orthorhombic ordered Mg0.5Zn0.5Te(110) (Pmc21), 7.8 Å thick film
functional: LDA
remark: doubtful: it includes the strain energy of another functional's geometry
surface energy per unit area: 0.3 J m-2

tetragonal zirconia(100), 5.4 Å thick film
functional: RPBE
remark: doubtful: it includes the strain energy of another functional's geometry
surface energy per unit area: 1.4 J m-2
experiment: ZrO2 (tetragonal, P42/nmc): mean surface energy 0.9 J/m² (nanostructure, surface enthalpy, nanocrystalline samples, area from XRD crystallite size, oxide melt solution calorimetry)

Rh3Al (P63/mmc), (0001) surface, 8.6 Å film
functional: r²SCAN
surface energy per unit area: 2.0 J m-2

alpha-nickel(II) sulfide(11-20) (P63/mmc), 5.1 Å thick film
functional: LDA
surface energy per unit area: 0.9 J m-2

chlorargyrite (silver chloride), (001) surface, 14.0 Å thick film
functional: PET-OMat-S (machine-learned potential)
surface energy per unit area: 0.1 J m-2

orthorhombic platinum silicide(010) (Pnma), 9.1 Å thick film
functional: LDA
remark: doubtful: it includes the strain energy of another functional's geometry
surface energy per unit area: 1.7 J m-2

rhombohedral In2Ga2AlAs5(11-20) (R3m), 6.2 Å thick film
functional: PBEsol
surface energy per unit area: 0.6 J m-2

monoclinic ZrTiGeSi3(100) (C2), 4.3 Å thick film
functional: PBEsol
surface energy per unit area: 1.6 J m-2

B2 BeNi(110), 9.1 Å thick film
functional: LDA
remark: doubtful: it includes the strain energy of another functional's geometry
surface energy per unit area: 2.7 J m-2

NiAs-type chromium antimonide(10-10), 7.0 Å thick film
functional: LDA
remark: doubtful: it includes the strain energy of another functional's geometry
surface energy per unit area: 1.3 J m-2

beta-silicon nitride(0001) (P63/m), 7.3 Å thick film
functional: r²SCAN+D3(BJ)
surface energy per unit area: 3.3 J m-2
experiment: Si3N4 (phase not stated): mean surface energy 1.8 J/m² (powder, clean, not oxidised)

trigonal CdMn3Te4(10-10) (P-3m1), 3.7 Å thick film
functional: r²SCAN
remark: not the ground state; doubtful: it includes the strain energy of another functional's geometry
surface energy per unit area: 0.5 J m-2

trigonal GaAl2P3(11-20) (P3m1), 5.8 Å thick film
functional: revPBE
remark: doubtful: it includes the strain energy of another functional's geometry
surface energy per unit area: 0.8 J m-2

rutile molybdenum dioxide(001) (P42/mnm), 4.7 Å thick film
functional: RPBE
remark: doubtful: it includes the strain energy of another functional's geometry
surface energy per unit area: 1.2 J m-2

tetragonal Nb4CoSi(101) (P4/mcc), 3.9 Å thick film
functional: AM05
remark: doubtful: it includes the strain energy of another functional's geometry
surface energy per unit area: 2.7 J m-2

SnGeSTe (R3m), (11-20) surface, 8.2 Å film
functional: LDA
remark: doubtful: it includes the strain energy of another functional's geometry
surface energy per unit area: 0.4 J m-2